Calculated properties

Compound, Space group, Case, Functional, Remark, Result
L12 AgPt3, -, +1% strain applied along the [110] axis, WC+SOC, doubtful, density of states within about 0.2 eV of the Fermi level 0.992 states/eV per atom
Al2InFe, I4/mmm, -, WC, -, density of states within about 0.2 eV of the Fermi level 0.709 states/eV per atom; mean Fermi velocity 2.878 10⁵ m/s; largest spin moment on one atom 0.000 μB
PtWNb6, I4/mmm, -, optB88-vdW, -, density of states within about 0.2 eV of the Fermi level 0.800 states/eV per atom
β-Sn, I41/amd, +1.5% uniaxial strain along [110], DFT-PBEsol, -, "density of states within about 0.2 eV of the Fermi level 0.473 states/eV per atom; mean Fermi velocity 12.86 10⁵ m/s; Drude plasma energy (mean over directions) 9.123 eV; resistivity times mean free path, ρλ (mean over directions) 8.293 10⁻¹⁶ Ω m²; energy relative to the unstrained cell 0.876 meV/atom; uniaxial stress, positive in tension 0.686 GPa"